Calculated properties

Calculations on BaBi3 (Pm-3m) (r2SCAN structure) with HSE06 + Boltzmann transport with a constant relaxation time (remark: the same calculation in r2SCAN missed its lab check on Hall coefficients for a constant mean free path; without dispersion, so weakly bound layers or chains may lie too far apart; the lattice has imaginary phonons at 295 K in one or more functionals) yield an ordinary RH at 295 K (low-field limit, negative if electron-like) of 1.40 ×10⁻¹⁰ m³/C.

Calculations on an isolated neutral Al–Ar atom pair (lowest electronic state found, head-on collision, vs. center-of-mass energy) with scalar-relativistic Hartree-Fock (remark: not checked against measurements) yield a minimum internuclear distance at a collision energy of 1 eV of 2.366 Å, a minimum internuclear distance at a collision energy of 3 eV of 1.928 Å, a minimum internuclear distance at a collision energy of 10 eV of 1.548 Å, a minimum internuclear distance at a collision energy of 30 eV of 1.254 Å, a minimum internuclear distance at a collision energy of 100 eV of 0.924 Å and a minimum internuclear distance at a collision energy of 300 eV of 0.638 Å.

With RPBE, we obtain for S at the Σ11 (113)[1-10] symmetric tilt grain boundary in bcc Mo (one solute atom per 0.99 nm²) (remark: only its sign in r2SCAN was checked against measurements) a ΔW_sep per solute atom (Rice-Wang), solute at the most stable site of either fracture surface, negative for embrittlement of -2.02 eV.

With r²SCAN+rVV10, we obtain for h-BN-like AlN constrained to flat layers with 8.33% cation-site B forming continuous columns along [0001] (Al₄₄B₄N₄₈ supercell, zero stress) (remark: the same calculation in HSE06 missed its lab check) a theoretical energy band gap (counting any defect levels) of 3.40 eV.

Calculations on an O atom (bonded to 1 Ga and 2 Zn at 1.83 to 1.96 Å) in amorphous In-Ga-Zn oxide (In:Ga:Zn = 1:3:6) (defect-free, quenched sample 2) with LAK on r²SCAN geometries (remark: such values missed their lab check; a learned potential made the glass) yield a C_Q(¹⁷O) of 3.21 MHz.

With DFT (r2SCAN), we obtain for an In atom (neighbours O at 2.07, 2.07, 2.09 and 2.14 Å; nearest metal Zn at 3.12 Å; 2.29 Å from the defect) at an O vacancy (charge +1; the missing O was bonded to 2 In and 1 Zn; nearest metals Zn at 1.7 Å, In at 1.8 Å, In at 2.3 Å, In at 3.3 Å and Zn at 3.6 Å) in amorphous oxide of In and Zn in the atomic ratio 1:2 (remark: a learned potential made the glass; this form is never the stable one in HSE06) an integrated s spin density within the atom's PAW sphere of 0.002 electrons, a p contribution to the atom's net spin in its projector augmented-wave (PAW) sphere of 0.001 electrons and a spin-up minus spin-down d occupation in the atom's PAW sphere of 0.002 electrons.

Calculations on a Zn atom (bonded to 4 O; 3.40 Å from the defect) at an O vacancy (charge 0; the missing O was bonded to 3 In and 1 Zn; nearest metals Zn at 1.8 Å, In at 2.1 Å, In at 2.6 Å, In at 2.7 Å and Ga at 3.1 Å) in amorphous In-Ga-Zn-O (In:Ga:Zn = 4:2:3) with HSE06 on r²SCAN geometries (remark: such values missed their lab check; a learned potential made the glass) yield a ⁶⁷Zn NQCC (C_Q) of 24.2 MHz.

Calculations on an isolated pair of neutral O and Ti atoms (lowest electronic state found, relative to the separate atoms) with scalar-relativistic PBE0 (remark: not checked against measurements) yield a pair potential V(r) at r = 0.125 Å of 8871.2 eV, a pair potential V(r) at r = 0.15 Å of 6498.1 eV, a pair potential V(r) at r = 0.2 Å of 3765.4 eV, a pair potential V(r) at r = 0.25 Å of 2342.4 eV, a pair potential V(r) at r = 0.3 Å of 1549.6 eV and a pair potential V(r) at r = 0.35 Å of 1082.0 eV.